ordered Mg$_{0.75}$Cd$_{0.25}$F$_{2}$ (Pm$\bar{3}$m, No. 221) was studied in GGA-PBEsol, where its calculated VBM–CBM gap equals 4.58 eV.
A (11$\bar{2}$0)-oriented surface of LaYO$_{3}$ (lanthanum yttrium oxide) (P$\bar{3}$m1, No. 164) (7.6 Å film) was studied in GGA-PBEsol, where its calculated VBM–CBM gap equals 2.78 eV.
Measurements on SiO2 (phase not stated) find a band gap of 9.0 eV (300 K). Within WC, SiO$_{2}$ (silica) (R32, No. 155) is found to have a calculated VBM–CBM gap of 6.34 eV.
Within WC, a (110) film of LaSe (lanthanum monoselenide) (about 8 Å thick, with Pb for the outermost La) is found to have a calculated VBM–CBM gap of 0.00 eV.
A sheet of ordered Sn$_{0.5}$Ge$_{0.5}$Se$_{0.75}$Te$_{0.25}$ (Pm, No. 6) (1 layer) was studied in optB88-vdW, where its calculated VBM–CBM gap equals 0.77 eV.
Within WC, orthorhombic tantalum(V) nitride is found to have a calculated VBM–CBM gap of 1.13 eV.
ordered GeSn$_{0.5}$Si$_{1.5}$N$_{4}$ (C2, No. 5) was studied in GGA-PBEsol, where its calculated VBM–CBM gap equals 2.28 eV.
The (10-10) surface of Hf3Sb2S3 (P-62m) (12.5 Å film) was studied in vdW-DF-cx, where its calculated VBM–CBM gap equals 0.00 eV.